Calculations on Pt3B2 (space group R-3c) with r²SCAN yield an adsorption energy of H by r2SCAN of -0.48 eV, an adsorption energy of S by r2SCAN of -1.311 eV and an adsorption energy of H less that of S by r2SCAN of 0.84 eV.